First-principles data

Cu₄GeSn in Cmcm by r²SCAN -> electrons per atom (filled shells, Ge 4s) 1.6, band centre from the Fermi level (filled shells, Ge 4s) -8.94 eV, electrons per atom (filled shells, Ge 4p) 3.3, band centre from the Fermi level (filled shells, Ge 4p) -4.04 eV
Ca₂F₉HgTl₃ in P-3m1 by r²SCAN -> electrons per atom (filled shells, Tl 6s) 1.9, band centre from the valence band top (filled shells, Tl 6s) -2.05 eV, electrons per atom (filled shells, Tl 6p) 0.4, band centre from the valence band top (filled shells, Tl 6p) -2.22 eV, electrons per atom (filled shells, Hg 5d) 9.9, band centre from the valence band top (filled shells, Hg 5d) -3.38 eV